DFT results

Compound	Symmetry	System	Method	Result
GdV0.625Al0.375O3	Pnma	disordered solid solution	r2SCAN+U	mixing energy 9.6 meV/atom; interaction parameter 0.205 eV per shared site; net spin moment 1.15 μB/atom; density 7.39 g/cm³; volume above Vegard's law 0.2 %
TaNbO5	Cc	(20-1) surface, O-terminated, with O, O, Ta, a half layer of O and Nb beneath, from the bulk band edges	HSE06	ionization energy 10.46 eV